Q: What does r²SCAN+rVV10 give for Gd2GeI2 (space group #164)?
A: The crystal density is 6.38 g/cm3, the formation energy ΔE_cp relative to the most competing phases is -45 meV atom⁻¹ and the cohesive energy (E_coh) is 4.50 eV atom⁻¹.

Q: What does r²SCAN+rVV10 give for Cd2Zr3Se8 (space group #166)?
A: The crystal density is 5.45 g/cm3, the formation energy ΔE_cp relative to the most competing phases is 108 meV atom⁻¹ and the cohesive energy (E_coh) is 4.45 eV atom⁻¹.

Task: estimate the GGA-PBEsol result for AcGaGe (space group I41md).
Answer: crystal density 8.27 g/cm3 and N(E_F) 0.32 per eV per atom

Q: What does r²SCAN give for Cs2LaGaO4 (space group I-4)?
A: The crystal density is 5.13 g/cm3, the formation energy ΔE_cp relative to the most competing phases is 56 meV atom⁻¹ and the cohesive energy (E_coh) is 4.78 eV atom⁻¹.

Task: estimate the r²SCAN result for ordered W0.25Mo1.75N3 (space group #8).
Answer: crystal density 8.51 g/cm3, cohesive energy (E_coh) 5.75 eV atom⁻¹ and N(E_F) 0.05 per eV per atom

As measured, RbH (Fm-3m) has a density of 2.59 g/cm³ (298 K) and a cohesive energy of 1.82 eV per atom.
Q: What does r²SCAN+rVV10 give for rock-salt RbH (space group Fm-3m)?
A: The crystal density is 2.73 g/cm3, the formation energy ΔE_cp relative to the most competing phases is -82 meV atom⁻¹ and the cohesive energy (E_coh) is 1.86 eV atom⁻¹.

Q: What does r²SCAN give for PbHgF6 (space group #148)?
A: The crystal density is 6.77 g/cm3, the formation energy ΔE_cp relative to the most competing phases is -11 meV atom⁻¹ and the cohesive energy (E_coh) is 2.97 eV atom⁻¹.

In experiments on MgPdF6 (R-3), the density is 4.21 g/cm³ (LiSbF6 type, X-ray).
Task: estimate the r²SCAN result for MgPdF6 (space group #148).
Answer: crystal density 4.23 g/cm3, formation energy ΔE_cp relative to the most competing phases -69 meV atom⁻¹ and cohesive energy (E_coh) 3.74 eV atom⁻¹

Task: estimate the r²SCAN result for Ba2CuO3 (space group #71).
Answer: crystal density 6.28 g/cm3, formation energy ΔE_cp relative to the most competing phases -26 meV atom⁻¹ and cohesive energy (E_coh) 4.94 eV atom⁻¹

Task: estimate the GGA-PBE result for La7Ac2In3N3 (space group Cmmm).
Answer: crystal density 7.17 g/cm3, cohesive energy (E_coh) 4.81 eV atom⁻¹ and N(E_F) 0.51 per eV per atom

Measurements on BiAsO4 (I41/a) find a density of 7.64 g/cm³ (tetrarooseveltite, scheelite type, from X-ray cell).
Task: estimate the r²SCAN result for beta-BiAsO4.
Answer: crystal density 7.61 g/cm3, formation energy ΔE_cp relative to the most competing phases -136 meV atom⁻¹ and cohesive energy (E_coh) 4.18 eV atom⁻¹

Task: estimate the r²SCAN result for MgMoO4·H2O (space group #70).
Answer: crystal density 2.32 g/cm3, formation energy ΔE_cp relative to the most competing phases 70 meV atom⁻¹ and cohesive energy (E_coh) 4.86 eV atom⁻¹

Q: What does optB86b-vdW give for Cd2GeI6 (space group #166)?
A: The crystal density is 5.46 g/cm3 and the formation energy ΔE_cp relative to the most competing phases is 0 meV atom⁻¹.

Q: What does r²SCAN give for ZnRh3Te6 (space group #162)?
A: The crystal density is 8.01 g/cm3, the formation energy ΔE_cp relative to the most competing phases is 65 meV atom⁻¹, the cohesive energy (E_coh) is 3.56 eV atom⁻¹ and the N(E_F) is 0.20 per eV per atom.

Q: What does r²SCAN give for Mg2Hf3Pd2 (space group I4/mmm)?
A: The crystal density is 9.94 g/cm3, the formation energy ΔE_cp relative to the most competing phases is 25 meV atom⁻¹, the cohesive energy (E_coh) is 4.82 eV atom⁻¹ and the N(E_F) is 0.73 per eV per atom.

Q: What does r²SCAN give for C15b HfNi5?
A: The crystal density is 10.82 g/cm3, the formation energy ΔE_cp relative to the most competing phases is 19 meV atom⁻¹, the cohesive energy (E_coh) is 5.25 eV atom⁻¹ and the N(E_F) is 0.71 per eV per atom.